First-principles data

Task: estimate the AM05 result for TaVPt6 (space group Cmmm, #65).
Answer: density of electronic states g(E) within roughly 0.4 eV on either side of the Fermi level 0.716 states/eV per atom, spin polarisation in the vicinity of the Fermi level 15.65 % and largest atomic spin magnetic moment 0.687 μ_B